{"formula": "tetragonal Ba2SrBiN (barium strontium bismuth nitride)", "sg": "P4/mmm", "xc": "r2SCAN+rVV10", "stiffness matrix element C11 [GPa]": 89.5, "stiffness matrix element C12 [GPa]": 15.4, "stiffness matrix element C13 [GPa]": 22.7, "stiffness matrix element C33 [GPa]": 89.3, "stiffness matrix element C44 [GPa]": 35.7, "stiffness matrix element C66 [GPa]": 23.3}
{"formula": "monoclinic yttrium sesquiselenide", "sg": "C2/c", "xc": "r2SCAN+rVV10", "stiffness matrix element C46 [GPa]": 10.2}
{"formula": "AgHg2AlTe4", "sg": "I-42m", "xc": "r2SCAN+rVV10", "stiffness matrix element C11 [GPa]": 59.3, "stiffness matrix element C12 [GPa]": 39.7, "stiffness matrix element C13 [GPa]": 40.5, "stiffness matrix element C33 [GPa]": 55.7, "stiffness matrix element C44 [GPa]": 21.1, "stiffness matrix element C66 [GPa]": 20.9}
{"formula": "Fe5O8", "sg": "C2/m", "xc": "r2SCAN+U", "stiffness matrix element C44 [GPa]": 58.6, "stiffness matrix element C55 [GPa]": 53.8, "stiffness matrix element C66 [GPa]": 25.3, "stiffness matrix element C15 [GPa]": 27.0, "stiffness matrix element C25 [GPa]": -13.8, "stiffness matrix element C35 [GPa]": -3.4}
{"formula": "BaFe2(SeO3)4", "sg": "P2/c", "xc": "r2SCAN+U", "stiffness matrix element C44 [GPa]": 25.8, "stiffness matrix element C55 [GPa]": 17.9, "stiffness matrix element C66 [GPa]": 24.3, "stiffness matrix element C15 [GPa]": 4.1, "stiffness matrix element C25 [GPa]": 0.0, "stiffness matrix element C35 [GPa]": 3.0}
{"formula": "SrGa2(SeO3)4", "sg": "P-1", "xc": "r²SCAN", "stiffness matrix element C11 [GPa]": 150, "stiffness matrix element C12 [GPa]": 39.5, "stiffness matrix element C13 [GPa]": 41.5, "stiffness matrix element C22 [GPa]": 84.6, "stiffness matrix element C23 [GPa]": 40.0, "stiffness matrix element C33 [GPa]": 99.7}
{"formula": "trigonal C6H18Cl2N18NiO4", "sg": "P3", "xc": "r2SCAN+rVV10", "stiffness matrix element C11 [GPa]": 28.9, "stiffness matrix element C12 [GPa]": 20.7, "stiffness matrix element C13 [GPa]": 19.6, "stiffness matrix element C33 [GPa]": 43.2, "stiffness matrix element C44 [GPa]": 12.5, "stiffness matrix element C14 [GPa]": -1.4}
{"formula": "hexagonal Zn7V3O12(SO4)(OH)3", "sg": "P63mc", "xc": "r²SCAN", "stiffness matrix element C11 [GPa]": 155, "stiffness matrix element C12 [GPa]": 86.9, "stiffness matrix element C13 [GPa]": 68.7, "stiffness matrix element C33 [GPa]": 163, "stiffness matrix element C44 [GPa]": 24.1}
{"formula": "monoclinic La4MgIn intermetallic", "sg": "C2/m", "xc": "r²SCAN", "stiffness matrix element C11 [GPa]": 40.9, "stiffness matrix element C12 [GPa]": 32.2, "stiffness matrix element C13 [GPa]": 9.1, "stiffness matrix element C22 [GPa]": 44.3, "stiffness matrix element C23 [GPa]": 36.8, "stiffness matrix element C33 [GPa]": 50.9}
{"formula": "monoclinic Ba6Pt2P (barium platinum phosphide)", "sg": "C2/m", "xc": "r2SCAN+rVV10", "stiffness matrix element C44 [GPa]": 6.8, "stiffness matrix element C55 [GPa]": 9.5, "stiffness matrix element C66 [GPa]": 7.3, "stiffness matrix element C15 [GPa]": 1.7, "stiffness matrix element C25 [GPa]": 2.2, "stiffness matrix element C35 [GPa]": 5.9}
{"formula": "monoclinic Ca2AlF8 (calcium aluminum fluoride)", "sg": "C2/m", "xc": "r²SCAN", "stiffness matrix element C11 [GPa]": 97.1, "stiffness matrix element C12 [GPa]": 22.6, "stiffness matrix element C13 [GPa]": 72.2, "stiffness matrix element C22 [GPa]": 151, "stiffness matrix element C23 [GPa]": 39.7, "stiffness matrix element C33 [GPa]": 175}
{"formula": "Sm3Si2O6Cl5", "sg": "C2/m", "xc": "r²SCAN", "stiffness matrix element C44 [GPa]": 14.0, "stiffness matrix element C55 [GPa]": 40.6, "stiffness matrix element C66 [GPa]": 17.0, "stiffness matrix element C15 [GPa]": -2.5, "stiffness matrix element C25 [GPa]": -3.2, "stiffness matrix element C35 [GPa]": -0.1}
{"formula": "Sc3MgNi2", "sg": "P4/mmm", "xc": "r²SCAN", "stiffness matrix element C11 [GPa]": 145, "stiffness matrix element C12 [GPa]": 47.4, "stiffness matrix element C13 [GPa]": 55.0, "stiffness matrix element C33 [GPa]": 89.2, "stiffness matrix element C44 [GPa]": 50.3, "stiffness matrix element C66 [GPa]": 33.9}
{"formula": "orthorhombic CaLaAg3 intermetallic", "sg": "Cmcm", "xc": "r²SCAN", "stiffness matrix element C11 [GPa]": 52.5, "stiffness matrix element C12 [GPa]": 33.8, "stiffness matrix element C13 [GPa]": 37.3, "stiffness matrix element C22 [GPa]": 76.9, "stiffness matrix element C23 [GPa]": 54.0, "stiffness matrix element C33 [GPa]": 78.7}
{"formula": "tetrachloromethane-III", "xc": "r2SCAN+rVV10", "stiffness matrix element C11 [GPa]": 15.6, "stiffness matrix element C12 [GPa]": 6.2, "stiffness matrix element C13 [GPa]": 3.0, "stiffness matrix element C22 [GPa]": 16.8, "stiffness matrix element C23 [GPa]": 5.6, "stiffness matrix element C33 [GPa]": 16.0}
{"formula": "orthorhombic ScFeSi2 (scandium iron silicide)", "sg": "Cmce", "xc": "r²SCAN", "stiffness matrix element C44 [GPa]": 105, "stiffness matrix element C55 [GPa]": 92.6, "stiffness matrix element C66 [GPa]": 77.9}